DFT results

Q: What does r2SCAN+rVV10 with HSE06 band edges give for CsF(100) (Fm-3m)/Ge(110) (Fd-3m), coincidence cell 3?
A: The valence offset (film less substrate) is -2.37 eV and the conduction offset (film less substrate) is 4.31 eV.

Task: estimate the r2SCAN+rVV10 with HSE06 band edges result for ZnSiAs2(101) (I-42d)/WS2(0001) (P63/mmc).
Answer: valence offset (film less substrate) 0.289 eV and conduction offset (film less substrate) 0.478 eV

Task: estimate the r2SCAN+rVV10 with HSE06 band edges result for F-43m ZnSe(100) on Fm-3m NiO(100).
Answer: valence offset (film less substrate) 0.807 eV and conduction offset (film less substrate) -1.48 eV

Q: What does r2SCAN+rVV10 with HSE06 band edges give for Fm-3m SrF2(111) on I-42d SiO2(110), fit 2?
A: The valence offset (film less substrate) is -0.459 eV and the conduction offset (film less substrate) is 0.784 eV.

Task: estimate the r2SCAN+rVV10 with HSE06 band edges result for In4Sn3O12(01-1) (P-1)/ZnF2(110) (P42/mnm).
Answer: valence offset (film less substrate) 1.26 eV and conduction offset (film less substrate) -2.11 eV

Q: What does r2SCAN+rVV10 with HSE06 band edges give for Fm-3m CaF2(111) on Fm-3m Na2O(111), fit 2?
A: The valence offset (film less substrate) is -5.57 eV and the conduction offset (film less substrate) is 0.333 eV.

Task: estimate the r2SCAN+rVV10 with HSE06 band edges result for Sb2Te3(0001) (R-3m)/ZnS(0001)A (P63mc) [4H polytype].
Answer: valence offset (film less substrate) 1.96 eV and conduction offset (film less substrate) -1.27 eV

Task: estimate the r2SCAN+rVV10 with HSE06 band edges result for CaGa4O7(20-1) (C2/c)/BN(0001) (P63/mmc).
Answer: valence offset (film less substrate) -0.882 eV and conduction offset (film less substrate) -1.91 eV

In the lab, the interface of Si with SiO2 (amorphous) shows a conduction band offset of 3.23 eV (SiO2's edge is the higher, film, thermal oxide on silicon). In the lab, the interface of SiO2 with Si shows a valence band offset of 4.7 eV (Si's edge is the higher, barrier for hole injection into gate oxide).
Q: What does r2SCAN+rVV10 with HSE06 band edges give for SiO2(101) (P41212)/Si(111) (Fd-3m)?
A: The valence offset (film less substrate) is -3.91 eV and the conduction offset (film less substrate) is 2.53 eV.

Task: estimate the r2SCAN+rVV10 with HSE06 band edges result for ZnS(111)A (F-43m)/ZrMo2O8(20-1) (C2/c).
Answer: valence offset (film less substrate) 2.04 eV and conduction offset (film less substrate) 1.11 eV

Task: estimate the r2SCAN+rVV10 with HSE06 band edges result for KCl(100) (Fm-3m)/K2PdCl4(001) (P4/mmm).
Answer: valence offset (film less substrate) -0.851 eV and conduction offset (film less substrate) 2.69 eV

Q: What does r2SCAN+rVV10 with HSE06 band edges give for Ag2SiO3(001) (P212121)/Ba2ZnAs2(010) (Ibam)?
A: The valence offset (film less substrate) is -1.70 eV and the conduction offset (film less substrate) is -0.794 eV.